Computed values

* BaSr3O4 in P63/mmc: PET-OMAD-S (machine-learned potential) formation energy referenced to the P63/mmc phases of BaO and SrO 36.86 meV/atom
* BaSrO2 in Pmma: HSE (remark: doubtful: it includes the strain energy of another functional's geometry) formation energy referenced to the P63/mmc phases of BaO and SrO 38.84 meV/atom
* BaSr2O3 in Cmcm: LDA formation energy referenced to the P63/mmc phases of BaO and SrO 16.22 meV/atom